First-principles data

Q: What does r²SCAN+rVV10 give for the reaction TiCl3* → TiCl2* + Cl* (further dissociation; following TiCl4 → TiCl3* + Cl*; the grafted Ti is bonded to one N of the surface) on unpassivated TiN(100) surface (1.16 nm² supercell)?
A: The ZPVE correction to the activation barrier is -0.01 eV and the change in zero-point energy on reaction is -0.01 eV.

Task: estimate the r²SCAN+rVV10 result for the etch step COF2(g) → COF (on 1 Al and 1 O) + F (on 1 Al), with the surface's Al-Al, Al-O and Al-O parted (COF2 breaking its C-F bond) on bare (0001)-oriented α-Al2O3 surface (cell area 1.37 nm²).
Answer: zero-point energy correction to the barrier relative to the adsorbed reactant -0.05 eV, zero-point correction to the barrier measured from the separated reactants 0.00 eV, ZPE(adsorbed reactant state) − ZPE(separated reactants) 0.05 eV and ΔZPE_rxn (separated reactants → product) 0.04 eV

Q: What does r²SCAN+rVV10 give for the reaction InMe3 → InMe2* + Me* (dissociative adsorption) on O-precovered W(110) (0.5 ML, 3-fold hollows, 2×1 overlayer) (1.13 nm² supercell)?
A: The ZPE correction to the activation barrier, relative to the adsorbed state is 0.00 eV, the difference in zero-point energy between the transition state and the separated reactants is 0.00 eV, the change in the pre-reaction adsorption energy on including ZPE is 0.00 eV and the change in zero-point energy from the separated reactants to the product is 0.07 eV.

Q: What does r²SCAN+rVV10 give for the reaction N-AlEt2* + N2H4 → N-AlEt(NHNH2)* + C2H6 (co-reactant's ligand exchange; following N-H* + AlEt3 → N-AlEt2* + C2H6; the grafted Al is bonded to one N and two NH2 of the surface) on β-Si3N4(0001) surface with 6.0 NH2/nm² and 6.0 NH/nm² (cell area 1.50 nm²)?
A: The ZPE correction to the activation energy relative to the adsorbed state is -0.07 eV, the zero-point vibrational energy (ZPVE) correction to the transition state energy with respect to the isolated reactants is -0.06 eV, the vibrational zero-point contribution to the adsorption energy ΔE_ads in the pre-reaction complex is 0.02 eV and the vibrational zero-point energy of the separated products relative to the separated reactants is 0.00 eV.

Q: What does r²SCAN+rVV10 give for the etch step (*Ge)3GeBr + NH3(g) → (*Ge)3Ge(NH2) + HBr(g) (NH3 replacing Br) on mono-Br-terminated Ge(111), one Br per top-layer Ge (1.25 nm² supercell) (remark: other bonds change too)?
A: The ZPE correction to the activation energy from the adsorbed state is 0.10 eV, the ΔZPE‡ (separated reactants → TS) is 0.14 eV and the difference in zero-point vibrational energy between the separated products and the separated reactants is -0.10 eV.

Task: estimate the r²SCAN+rVV10 result for the reaction MoF6 → MoF5* + F* (dissociative adsorption) on unpassivated Cu(111) surface (0.88 nm² supercell) (remark: its electronic state is in doubt).
Answer: ZPE correction to the activation barrier, relative to the adsorbed state -0.01 eV and difference in zero-point energy between the transition state and the separated reactants -0.04 eV

Q: What does r²SCAN+rVV10 give for the etch step (*O)2SiF2 + HF(g) + H2O(g) → (*O)SiF3 + *OH + H2O(g) (HF breaking the Si-O back bond, with H2O as the proton's relay; once the site has reacted with 1 HF) on α-quartz SiO2(10-10) with 7.6 vicinal silanols per nm² (cell area 1.31 nm²)?
A: The zero-point energy correction to the barrier relative to the adsorbed reactant is 0.03 eV, the zero-point correction to the barrier measured from the separated reactants is 0.20 eV, the ZPVE correction to ΔE_coads of the two molecules in the pre-reaction state is 0.17 eV and the vibrational zero-point energy of the separated products relative to that of the separated reactants is 0.10 eV.

Task: estimate the r²SCAN+rVV10 result for the reaction WF6 → WF5* + F* (dissociative adsorption) on bare GaAs(110) (1.35 nm² cell).
Answer: ZPE correction to the activation barrier, relative to the adsorbed state -0.01 eV, difference in zero-point energy between the transition state and the separated reactants 0.01 eV, change in the pre-reaction adsorption energy on including ZPE 0.02 eV and change in zero-point energy from the separated reactants to the product -0.02 eV

Q: What does r²SCAN+rVV10 give for the reaction CH3(g) + H* → CH4(g) (abstraction by a radical) at a surface C atom on H-covered (110) surface of diamond (1.07 nm² supercell)?
A: The ZPE correction to the activation barrier, relative to the adsorbed state is -0.08 eV, the difference in zero-point energy between the transition state and the separated reactants is -0.04 eV, the change in the pre-reaction adsorption energy on including ZPE is 0.04 eV and the zero-point vibrational contribution to the energy of reaction, from isolated reactants to isolated products is 0.05 eV.

Task: estimate the r²SCAN+rVV10 result for the reaction PH3(g) → PH2* + H* (dissociative adsorption; PH2 goes to the Al atom and H to the N atom) at two top atoms that face each other across a trough (bare Al and bare N) on pristine AlN(10-10) (cell area 1.23 nm²).
Answer: ZPE correction to the activation energy relative to the adsorbed state -0.10 eV, zero-point vibrational energy (ZPVE) correction to the transition state energy with respect to the isolated reactants -0.01 eV, vibrational zero-point contribution to the adsorption energy ΔE_ads in the pre-reaction complex 0.09 eV and ZPE contribution to the product energy relative to the separated reactants 0.09 eV

Q: What does r²SCAN+rVV10 give for the reaction C2H2(g) → C2H2* (addition to dangling bonds; one C atom bonds to each site) at two top atoms that face each other across a trough (bare Si and bare Si) on otherwise H-terminated Si(110) (1.25 nm² supercell)?
A: The ZPE correction to the activation barrier, relative to the adsorbed state is -0.02 eV, the difference in zero-point energy between the transition state and the separated reactants is -0.01 eV, the change in the pre-reaction adsorption energy on including ZPE is 0.01 eV and the change in zero-point energy from the separated reactants to the product is 0.14 eV.

Task: estimate the r²SCAN+rVV10 result for the etch step CHF3(g) → CHF2 (on 1 La and 1 O) + F (on 3 La), with the surface's La-O formed (CHF3 breaking its C-F bond) on h-La2O3(0001), bare (cell area 1.20 nm²).
Answer: zero-point energy correction to the barrier relative to the adsorbed reactant -0.07 eV, zero-point correction to the barrier measured from the separated reactants -0.04 eV, ZPE(adsorbed reactant state) − ZPE(separated reactants) 0.03 eV and ΔZPE_rxn (separated reactants → product) 0.03 eV

Task: estimate the r²SCAN+rVV10 result for the etch step Cl2(g) → Cl (held as an anion, near the surface but with no covalent bond to it) + Cl (on the site's own Ge and its neighbour Si), with the surface's Ge-Si (the named bond) parted (the first reaction of Cl2 near the Ge-Si dimer bond of (*Si)2(*SiCl)GeCl) on Si0.5Ge0.5(100)-(2×1) with its dimer atoms each bearing one Cl (near the site: one Si atom starts bonded to Cl at 2.04, Ge at 2.38, Ge at 2.39, Ge at 2.46 Å, 1.22 nm² cell) (remark: one random arrangement of the alloy).
Answer: ZPE correction to the activation energy from the adsorbed state -0.01 eV, ΔZPE‡ (separated reactants → TS) 0.00 eV, ZPE contribution to the adsorption energy of the unreacted adsorbed state 0.01 eV and ΔE_ZPE for the reaction, from isolated reactants to product 0.03 eV